First-principles data

We ran SevenNet-l3i5 (machine-learned potential) on Al4CoRhFe2 (P4/mmm, #123) and found that its bulk modulus K is 209 GPa. When InCu2AlO4 (P-3m1, #164) is calculated with r2SCAN+D3(BJ), the bulk modulus K is 161 GPa. We ran PET-OMAD-S (machine-learned potential) on ReWO6 (P4/mmm, #123) and found that its bulk modulus K is 242 GPa. We ran EAM (force field) on AlCuAg (P3m1, #156) and found that its bulk modulus K is 120 GPa. When ZrMoN2 (P4/mmm, #123) is calculated with PET-OMat-S (machine-learned potential), the bulk modulus K is 272 GPa. When TiZrSr2O6 (P4/mmm, #123) is calculated with r2SCAN+rVV10, the bulk modulus K is 180 GPa. When cesium zirconium iodide (Cs2ZrI6) (Fm-3m, #225) is calculated with PBE, the bulk modulus K is 8 GPa. When AlGaAs2 (P-4m2, #115) (cell parameters taken from GaAlP2) is calculated with PET-OMAD-S+D3(BJ) (machine-learned potential), the bulk modulus K is 120 GPa.